r2SCAN run on Sr2MgIn7 in P-4m2 finished: CIE 1976 lightness = 82, a* value = 3, colour coordinate b* = -3, metric chroma C*_ab = 4